Computed values

compound  symmetry  system  experiment  functional  remark  result
monoclinic Nb$_{2}$OF$_{8}$  P2/c, monoclinic  F$_{\mathrm{i}}$, at the allowed chemical potentials that minimize its formation energy  -  r2SCAN+rVV10 with HSE06 band edges  -  formation energy with Fermi level in mid gap 1.52 eV
orthorhombic CaSe$_{2}$O$_{5}$ (calcium pyroselenite)  Pbcn, orthorhombic  temperature: 300 K  -  r2SCAN meta-GGA  -  four phonon percent of heat carrying phonons scattering 25; tunnelling percent of conductivity 30
monoclinic Au$_{2}$P$_{2}$Se$_{6}$  C2/m, monoclinic  -  -  r2SCAN+rVV10  -  field gradient Vzz (Au) 12.9 ×10²¹ V/m²; field gradient's asymmetry (Au) 0.11; quadrupole coupling size (Au) 170 MHz; highest NQR line (Au) 85.2 MHz
orthorhombic BaLaMnSe$_{3}$  Cmcm, orthorhombic  -  -  r2SCAN + SOC  -  orbital moments (spins along a, La) -0.009 μB; orbital moments (spins along a, Mn) 0.032 μB; orbital moments (spins along b, Mn) 0.037 μB
orthorhombic HfZr$_{2}$NiIr$_{2}$Ga$_{3}$  Amm2, orthorhombic  Mössbauer signal from 193Ir nuclei  -  r2SCAN meta-GGA  -  quadrupole splitting (Ir) 6.64 mm/s; field gradient Vzz (Ir) 43.1 ×10²¹ V/m²; field gradient's asymmetry (Ir) 0.04
hexagonal BiTa$_{7}$O$_{19}$  P$\bar{6}$c2, hexagonal  Bi$_{\mathrm{i}}$, at the allowed chemical potentials that minimize its formation energy  -  r2SCAN with HSE06 band edges  further charges may be stable  formation energy with Fermi level in mid gap -0.47 eV
monoclinic Sr$_{2}$HgO$_{2}$Br$_{2}$  C2/m, monoclinic  -  -  r2SCAN meta-GGA  -  field gradient Vzz (Hg) -69.3 ×10²¹ V/m²; field gradient's asymmetry (Hg) 0.13
tetragonal Sr$_{5}$Zn$_{3}$  P4/mmm, tetragonal  -  -  r2SCAN meta-GGA  -  states at the Fermi level 0.64 per eV per atom
tetragonal Ga$_{4}$Sb$_{3}$As  I$\bar{4}$2m, tetragonal  H$_{\mathrm{i}}$  -  HSE06 hybrid DFT  -  transition level above valence band (+1/-1) 0.59 eV; transition level below conduction band (+1/-1) 0.28 eV
cubic trizirconium tetranitride  -  temperature: 300 K  -  r2SCAN meta-GGA  -  frequency below which heat is carried (50%) 99 cm-1; frequency below which heat is carried (90%) 246 cm-1
Ca2Au2Al  C2/c  -  -  r2SCAN meta-GGA  -  field gradient Vzz (Au) 26.8 ×10²¹ V/m²; field gradient's asymmetry (Au) 0.03
monoclinic Rb$_{2}$MgPaS$_{4}$  P2/m, monoclinic  -  -  r2SCAN+rVV10  -  magnetic moment 0.12 μB/atom
monoclinic Pd$_{6}$PtIn  C2/m, monoclinic  -  -  r2SCAN meta-GGA  -  width of hyperbolic range 0.00 eV
orthorhombic Fe$_{3}$B (triiron boride)  Cmcm, orthorhombic  -  Fe3B (phase not stated): magnetic anisotropy constant -0.3 MJ/m³ (298 K)  r2SCAN + SOC  -  magnetic anisotropy constant 0.25 MJ/m³; magnetic anisotropy energy 0.021 meV per magnetic atom; magnetic anisotropy field 0.30 T; magnetic hardness parameter 0.26; bound on the energy product 436 kJ/m³
monoclinic Zn$_{2}$MoO$_{4}$(TeO$_{3}$)  P2$_{1}$, monoclinic  -  -  r2SCAN meta-GGA  -  rms displacement at 298 K (Zn, a) 0.092 Å; rms displacement at 298 K (Zn, b) 0.106 Å; rms displacement at 298 K (Zn, c) 0.099 Å; rms displacement at 298 K (Mo, a) 0.089 Å; rms displacement at 298 K (Mo, b) 0.103 Å; rms displacement at 298 K (Mo, c) 0.087 Å
glassy Si$_{3}$N$_{4}$  -  V$_{\mathrm{N}}$, mean across sites  -  HSE06 hybrid DFT  this method failed its lab check in oxides; a learned potential made the glass; only 3 of 12 sites gave a value  effective correlation energy U (charge +1) 1.99 eV
monoclinic CaLa$_{2}$IrO$_{6}$  P2$_{1}$/c, monoclinic  -  -  r2SCAN meta-GGA  -  calculated band gap with spin-orbit coupling 0.43 eV
Ca4AuAl  P21/m  -  -  r2SCAN meta-GGA  -  field gradient Vzz (Au) 10.6 ×10²¹ V/m²; field gradient's asymmetry (Au) 0.06; quadrupole coupling size (Au) 141 MHz; highest NQR line (Au) 70.4 MHz
rhombohedral Zr$_{6}$IrZn  R$\bar{3}$, rhombohedral  -  -  r2SCAN meta-GGA  -  quadrupole coupling size (Ir) 100 MHz; highest NQR line (Ir) 50.0 MHz
TlMnAs3S6  P31c  -  -  r2SCAN meta-GGA  -  rms displacement along one axis at 298 K (Tl) 0.193 Å; rms displacement along one axis at 298 K (Mn) 0.136 Å; rms displacement along one axis at 298 K (As) 0.140 Å; rms displacement along one axis at 298 K (S) 0.146 Å
P$\bar{3}$m1 La$_{2}$O$_{2}$S(0001) on Fm$\bar{3}$m PbTe(111)  -  -  -  r2SCAN+rVV10 with HSE06 band edges  this method missed its lab check  conduction offset (film less substrate) 2.06 eV
monoclinic RbC$_{6}$HO$_{4}$Cl$_{2}$·2H$_{2}$O  P2$_{1}$/c, monoclinic  -  -  r2SCAN+rVV10 shifted to the HSE06 gap  -  direct absorption at 589 nm 4.9 per μm; efficiency of an ideal solar cell 0.5 μm thick by direct absorption 20.9 %
bilayer with PbFI on top of HfSe$_{2}$  -  -  -  r2SCAN+rVV10 with HSE06 band edges  this method failed a lab check: barrier for holes  hole barrier from the lower sheet into the upper 1.006 eV
monoclinic Ag$_{3}$MnF$_{7}$  Cm, monoclinic  -  -  r2SCAN+U  -  rms displacement along one axis at 0 K (Ag) 0.047 Å; rms displacement along one axis at 0 K (Mn) 0.044 Å; rms displacement along one axis at 0 K (F) 0.072 Å
rhombohedral Y$_{7}$BBr$_{12}$  R$\bar{3}$, rhombohedral  -  -  r2SCAN+rVV10  -  volume 28.6 Å³/atom
monoclinic HfAs$_{2}$O$_{7}$ (hafnium pyroarsenate)  P2$_{1}$/c, monoclinic  Nb$_{\mathrm{Hf}}$, at the allowed chemical potentials that minimize its formation energy  -  r2SCAN with HSE06 band edges  further charges may be stable  formation energy with Fermi level at valence band top (charge +1) -2.85 eV; formation energy with Fermi level at valence band top (charge 0) 1.47 eV; formation energy with Fermi level at valence band top (charge -1) 5.60 eV; formation energy with Fermi level at valence band top (charge -2) 10.71 eV; formation energy with Fermi level at valence band top (charge -3) 14.54 eV
single-layer Bi$_{2}$Te$_{3}$ in contact with Ti(10$\bar{1}$0)  -  -  -  r2SCAN+rVV10 with HSE06 band edges  the sheet didn't stay whole; this method failed a lab check: a barrier's change between two contacts, against spectra  electron barrier -0.718 eV; hole barrier 1.156 eV
monoclinic Ca$_{6}$Te$_{5}$  C2/m, monoclinic  -  -  r2SCAN+rVV10 and r2SCAN  -  hole polaron mass 2.9 m_e
tetragonal CoNi$_{4}$Ga$_{5}$  P4/mmm, tetragonal  -  -  r2SCAN + SOC  -  orbital moments (spins along a, Co) 0.039 μB
triclinic C$_{5}$H$_{9}$N$_{3}$S  P$\bar{1}$, triclinic  -  -  r2SCAN+rVV10 shifted to the HSE06 gap  -  Abbe number 10
rhombohedral MgCrF$_{6}$  R$\bar{3}$, rhombohedral  -  -  GW (G0W0@r2SCAN)  -  calculated band gap 3.11 eV
skippenite (Bi$_{2}$TeSe$_{2}$)  R$\bar{3}$m, rhombohedral  F$_{\mathrm{Se}}$  -  HSE06 hybrid DFT  further charges may be stable  transition level above valence band (+1/-1) 1.16 eV; transition level below conduction band (+1/-1) 0.03 eV